Computed values

PET-OMAD-S (machine-learned potential) predicts that Hf3ScN (hafnium scandium nitride) [No. 63] has an atomic volume of 18 Å³/atom.
vdW-DF-cx predicts that InCuSiS4 [No. 82] (+1% biaxial strain parallel to (001)) has a calculated lowest direct bandgap of 1.633 eV.
PBEsol predicts that Zn2CuNiAu2Ti2 [No. 115] has an atomic volume of 14 Å³/atom.
MACE-MPA-0 (machine-learned potential) predicts that AuNiSb [F-43m] has an isotropic aggregate VP of 3.236 km s⁻¹, a vt (polycrystal) of 1.094 km s⁻¹ and a Debye temperature (elastic) of 139.1 K.
r²SCAN+D3(BJ) predicts that Zr2HfS3Se3 [No. 156] has an atomic volume of 24 Å³/atom.
optB88-vdW predicts that Al6P2AsSb3 [No. 156] (-1.5% biaxial strain parallel to (11-20)) has an atomic volume of 25 Å³/atom.
r²SCAN gives GaIn3P3As [No. 38] (remark: without LO-TO splitting) a top zone-centre optical mode of 338 cm-1.
vdW-DF-cx gives SnCu [P6/mmm] a formation energy of 0.0 eV atom⁻¹.
r²SCAN gives VCu intermetallic [No. 65] a calculated density of 7.596 g/cc, an average nearest-neighbor distance of 2.473 Å, a lattice constant a of 6.237 Å, a unit-cell edge length b of 6.359 Å, a unit-cell parameter c of 2.524 Å and an average of the 13 shortest interatomic distances from the Cu site of 2.674 Å.
PBEsol predicts that NiAg2Zn3 intermetallic [No. 123] has a N(E) within ~0.2 eV of EF of 0.378 states/eV per atom, a ħω_p,c of 7.469 eV, a direction-averaged ρλ of 8.125 10⁻¹⁶ Ω m², a resistivity–mean free path product in the basal plane of 7.526 10⁻¹⁶ Ω m² and a ρ0λ along c of 9.661 10⁻¹⁶ Ω m².
LDA gives ScInAuAl [Pmmm] (remark: doubtful) an average Fermi velocity of 6.592 10⁵ m/s.
HSE06 gives Ni3Si [Pm-3m] (+4.5% shear strain between [110] and [001]) a calculated electronic band gap of 0.0 eV. In the lab, unstrained Ni3Si (Pm-3m) shows a band gap of 0 eV (metallic, no gap).